Simulation summary

When an O atom (bonded to 1 In, 1 Ga and 2 Zn; 3.89 Å from the defect) at an O vacancy (charge +2; the missing O was bonded to 2 Ga and 1 Zn; nearest metals Ga at 2.1 Å, Zn at 2.2 Å, Ga at 2.6 Å, Zn at 3.0 Å and In at 3.2 Å) in non-crystalline InGaZnO₄ is calculated with HSE06 on r2SCAN geometries (remark: such values missed their lab check; a learned potential made the glass), the ¹⁷O quadrupole coupling constant (C_Q) is 0.94 MHz.